* amorphous 33.3In₂O₃–40GeO₂–26.7WO₃ (mol%): r2SCAN with HSE06's shift (remark: a learned potential made the glass) theoretical Tauc gap 3.83 eV, index of refraction at 633 nm 1.997
* amorphous Si₀.₅₄Al₀.₂₄Ta₀.₂₂O₁.₅₇₃N₀.₂₇₈: r2SCAN (remark: a learned potential made the glass) energy of formation per atom -2.611 eV/atom
* amorphous Ge₄₇Si₂₃Se₃₀: r2SCAN+rVV10 (remark: a learned potential made the glass) volumetric mass density 4.330 g/cm^3, E-modulus 56.7 GPa, average coordination number 3.40, average bond length d_avg 2.419 Å, ΔE_form -0.0262 eV/atom
* amorphous Si21Te79: r2SCAN+rVV10 (remark: a learned potential made the glass) volumetric mass density 4.901 g/cm^3, E-modulus 17.5 GPa, average coordination number 2.50, average bond length d_avg 2.633 Å, ΔE_form 0.0474 eV/atom
* amorphous 55.6ZrO₂–33.3HfO₂–11.1La₂O₃ (mol%): r2SCAN with HSE06's shift (remark: a learned potential made the glass) theoretical Tauc gap 5.19 eV, index of refraction at 633 nm 2.137
* amorphous Al40.5Y26Si18.5Sc15 oxide: a learned potential volumetric mass density 3.605 g/cm^3, number density of atoms 78.76 atoms/nm³, mean cation coordination number 5.109
* amorphous P₁₅Ge₅Te₄₅S₃₅: r2SCAN+rVV10 (remark: a learned potential made the glass) volumetric mass density 4.163 g/cm^3, E-modulus 17.2 GPa, average coordination number 2.33, average bond length d_avg 2.442 Å, ΔE_form -0.0126 eV/atom
* amorphous Ga13Se87: r2SCAN with HSE06's shift (remark: a learned potential made the glass) index of refraction at 1550 nm 2.690